Calculated properties

When BiO$_3$Ru (#161) (+0.75% uniaxial strain parallel to [0001]) is calculated with PBEsol, the density of electronic states g(E) within roughly 0.2 eV on either side of the Fermi level is 0.701 states/eV per atom.
We ran PW91 on CdSb (#47) and found that its density of electronic states g(E) within roughly 0.2 eV on either side of the Fermi level is 0.518 states/eV per atom and its average electron speed at the Fermi level is 11.70 10⁵ m/s.
When GdMg (#221) (cell parameters taken from MgSc) is calculated with PBE, the density of electronic states g(E) within roughly 0.2 eV on either side of the Fermi level is 0.960 states/eV per atom, the average electron speed at the Fermi level is 3.252 10⁵ m/s, the spin polarization around the Fermi energy is -17.21 % and the max. atomic spin moment m$_s$ is 7.153 μB.
When AlB$_3$N$_3$Sb (#25) is calculated with revPBE+D3(BJ) (remark: doubtful), the density of electronic states g(E) within roughly 0.2 eV on either side of the Fermi level is 0.188 states/eV per atom.
We ran SCAN on Ta (#229) (at 4.5 GPa) and found that its density of electronic states g(E) within roughly 0.2 eV on either side of the Fermi level is 1.260 states/eV per atom and its average electron speed at the Fermi level is 6.431 10⁵ m/s.
When Se$_2$Te$_2$WZr (#156) (cell parameters taken from WMoSe$_2$Te$_2$) is calculated with rev-vdW-DF2, the density of electronic states g(E) within roughly 0.2 eV on either side of the Fermi level is 0.561 states/eV per atom.
When CGaTi$_2$ MAX phase is calculated with r2SCAN, the density of electronic states g(E) within roughly 0.2 eV on either side of the Fermi level is 0.310 states/eV per atom.
When CuSe (#186) is calculated with LDA, the density of electronic states g(E) within roughly 0.2 eV on either side of the Fermi level is 0.665 states/eV per atom, the average electron speed at the Fermi level is 5.294 10⁵ m/s and the relative energy E$_{rel}$ (reference: P63/mmc structure) is 0.64 meV atom⁻¹.
When L12 CdPt$_3$ (cell parameters taken from MnPt$_3$) is calculated with PBE, the density of electronic states g(E) within roughly 0.2 eV on either side of the Fermi level is 0.851 states/eV per atom, the average electron speed at the Fermi level is 4.611 10⁵ m/s, the arithmetic mean of the Voigt and Reuss shear moduli is 80.47 GPa, the E$_{Hill}$ is 221.5 GPa, the elastic constant C$_{12}$ is 266.6 GPa and the elastic constant C$_{44}$ is 114.5 GPa.
We ran PBEsol on Hf$_2$N$_4$TiV (#10) and found that its density of electronic states g(E) within roughly 0.2 eV on either side of the Fermi level is 0.420 states/eV per atom, its spin polarization around the Fermi energy is -5.97 % and its max. atomic spin moment m$_s$ is 0.718 μB.
We ran r2SCAN on CK$_6$Se (#187) (remark: doubtful) and found that its density of electronic states g(E) within roughly 0.2 eV on either side of the Fermi level is 0.394 states/eV per atom.
When Ta3V2N5 (Amm2) is calculated with optB88-vdW, the density of electronic states g(E) within roughly 0.2 eV on either side of the Fermi level is 0.102 states/eV per atom.
We ran r2SCAN on Sn (Fm-3m) and found that its density of electronic states g(E) within roughly 0.2 eV on either side of the Fermi level is 0.507 states/eV per atom and its average electron speed at the Fermi level is 15.73 10⁵ m/s.
We ran LAK on CoCdO2 (R-3m) (on the lattice of CoNiO2) and found that its density of electronic states g(E) within roughly 0.2 eV on either side of the Fermi level is 0.824 states/eV per atom, its average electron speed at the Fermi level is 0.953 10⁵ m/s, its spin polarization around the Fermi energy is -99.95 % and its max. atomic spin moment m$_s$ is 2.642 μB.
We ran PBEsol on Fe$_3$Ni$_4$Pt (#123) (-0.5% uniaxial strain parallel to [001]) and found that its density of electronic states g(E) within roughly 0.2 eV on either side of the Fermi level is 0.764 states/eV per atom, its spin polarization around the Fermi energy is -55.70 %, its max. atomic spin moment m$_s$ is 2.797 μB, its ΔE vs. the undeformed cell is 0.137 meV atom⁻¹ and its uniaxial stress (tension positive) is -0.783 GPa.
When Mo$_2$Rh (#225) (at 3 GPa) is calculated with PBEsol, the density of electronic states g(E) within roughly 0.2 eV on either side of the Fermi level is 1.065 states/eV per atom and the average electron speed at the Fermi level is 3.886 10⁵ m/s.
We ran r2SCAN on N$_4$ScTi$_3$ (#221) (cell parameters taken from ScIn$_3$N$_4$) and found that its density of electronic states g(E) within roughly 0.2 eV on either side of the Fermi level is 0.559 states/eV per atom.
We ran r2SCAN+rVV10 on CrN$_2$Ti (#166) (remark: doubtful) and found that its density of electronic states g(E) within roughly 0.2 eV on either side of the Fermi level is 0.255 states/eV per atom, its average electron speed at the Fermi level is 4.867 10⁵ m/s, its spin polarization around the Fermi energy is -74.43 % and its max. atomic spin moment m$_s$ is 2.570 μB.
When AgSnN (P63mc) is calculated with LDA (remark: doubtful), the density of electronic states g(E) within roughly 0.2 eV on either side of the Fermi level is 0.045 states/eV per atom.
When B2CTe (P3m1) is calculated with LAK, the density of electronic states g(E) within roughly 0.2 eV on either side of the Fermi level is 0.203 states/eV per atom and the average electron speed at the Fermi level is 6.697 10⁵ m/s.
We ran PBE+D3(BJ) on NbSTe (R3m) and found that its density of electronic states g(E) within roughly 0.2 eV on either side of the Fermi level is 1.055 states/eV per atom and its average electron speed at the Fermi level is 2.057 10⁵ m/s.
When Al$_3$Ni$_2$Pt (#42) (+1.2% uniaxial strain parallel to [100]) is calculated with PBEsol, the density of electronic states g(E) within roughly 0.2 eV on either side of the Fermi level is 0.393 states/eV per atom, the ΔE vs. the undeformed cell is 1.195 meV atom⁻¹ and the uniaxial stress (tension positive) is 2.469 GPa.
We ran LDA on BiK$_2$O$_6$Ta (#123) (remark: doubtful) and found that its density of electronic states g(E) within roughly 0.2 eV on either side of the Fermi level is 0.215 states/eV per atom.
In the lab, CoPd (phase not stated) shows an ordered moment of 1.97 μB (for Co, neutron diffraction). When CoPd (#187) is calculated with PBE, the density of electronic states g(E) within roughly 0.2 eV on either side of the Fermi level is 1.086 states/eV per atom, the average electron speed at the Fermi level is 3.179 10⁵ m/s, the spin polarization around the Fermi energy is -74.86 %, the max. atomic spin moment m$_s$ is 1.959 μB, the Drude plasma energy ħω_p averaged over directions is 6.153 eV and the ω$_p$ (basal plane) is 6.291 eV.
We ran r2SCAN on V2O3 (R-3m) and found that its density of electronic states g(E) within roughly 0.2 eV on either side of the Fermi level is 0.391 states/eV per atom.
We ran RPBE+D3 on Ag$_2$H$_6$Li (#150) and found that its density of electronic states g(E) within roughly 0.2 eV on either side of the Fermi level is 0.115 states/eV per atom.
When Ag$_2$CuSn (#11) (+1% [001] uniaxial strain, lateral dimensions fixed) is calculated with PBEsol, the density of electronic states g(E) within roughly 0.2 eV on either side of the Fermi level is 0.250 states/eV per atom, the ΔE vs. the undeformed cell is 0.529 meV atom⁻¹ and the uniaxial stress (tension positive) is 1.145 GPa.
We ran PBEsol on GaInNSb (#160) (ε$_{biax}$ = +0.8% in the (0001) plane) and found that its density of electronic states g(E) within roughly 0.2 eV on either side of the Fermi level is 0.226 states/eV per atom, its ΔE vs. the undeformed cell is 0.903 meV atom⁻¹ and its average in-plane stress (σ$_{xx}$ + σ$_{yy}$)/2 (tensile > 0) is 1.019 GPa.
When MoN$_2$V (#156) is calculated with PBEsol, the density of electronic states g(E) within roughly 0.2 eV on either side of the Fermi level is 0.420 states/eV per atom.
We ran LDA on InSb (#129) (remark: doubtful) and found that its density of electronic states g(E) within roughly 0.2 eV on either side of the Fermi level is 0.501 states/eV per atom and its average electron speed at the Fermi level is 7.737 10⁵ m/s.
We ran PBE on a sheet of HfZrNbSe6 and found that its density of electronic states g(E) within roughly 0.2 eV on either side of the Fermi level is 0.502 states/eV per atom.
We ran rev-vdW-DF2 on a two-dimensional crystal of ordered Hf$_{0.5}$Zr$_{0.5}$BiI$_{0.5}$Cl$_{0.5}$ and found that its density of electronic states g(E) within roughly 0.2 eV on either side of the Fermi level is 0.522 states/eV per atom.